* NdLuO3 (space group Pnma): HSE06 (remark: 4f levels left out) calculated minimum direct energy gap 6.16 eV, calculated band gap with SOC 6.02 eV
* 2H-AlN: HSE06+D3 calculated minimum direct energy gap 5.83 eV, crystallographic density D_x 3.36 g/cc, signed distance to the hull of all other phases (positive above) -1569 meV per atom; vs expt.: band gap 6.2 eV (2H, 300 K), density 3.26 g/cm³ (point group 6mm)